Computed values

With PBE+D3(BJ), we obtain for monoclinic VSn2S2Se4 (Cm) (+1.5% (001) biaxial strain) a largest V–ligand distance in the first coordination shell of 2.583 Å and an out-of-plane strain ε_⊥ for the (001) orientation of -1.841 %.

Calculations on orthorhombic VRuO4 (Cmmm) (-1% (001) biaxial strain) with PBE yield a largest V–ligand distance in the first coordination shell of 1.908 Å and an out-of-plane strain ε_⊥ for the (001) orientation of 1.058 %.

Calculations on monoclinic VPtSe4 (C2/m) (-0.8% (100) biaxial strain) with PBE+D3(BJ) yield a largest V–ligand distance in the first coordination shell of 2.504 Å and an out-of-plane strain ε_⊥ for the (100) orientation of 0.897 %.

With PBE, we obtain for monoclinic TaVMoSi6 (P2) (pressurized to 6 GPa) a largest V–ligand distance in the first coordination shell of 2.748 Å and a dilatation ΔV/V of -2.990 %.

With PBE, we obtain for orthorhombic ScVSi2 (Pmma) a largest V–ligand distance in the first coordination shell of 2.620 Å.

Calculations on monoclinic Hf3VS8 (P2/m) (uniaxial strain ε = +2% along [010]) with PBE+D3(BJ) yield a largest V–ligand distance in the first coordination shell of 2.431 Å and a ⟨ε_⊥⟩ of -0.416 %.

Calculations on orthorhombic WVO4 (Pmn21) (+3% (010) biaxial strain) with PBE yield a largest V–ligand distance in the first coordination shell of 2.086 Å and an out-of-plane strain ε_⊥ for the (010) orientation of -3.158 %.

With r²SCAN, we obtain for Ta3VO10 (Pm) (at 10 GPa) a largest V–ligand distance in the first coordination shell of 1.727 Å and a dilatation ΔV/V of -4.408 %.